crystal; case; theory; calculated lowest direct bandgap [eV]
Cs₂SnI₆ double perovskite; (111)-oriented surface, 20.9 Å film; DFT (PBE); 0.411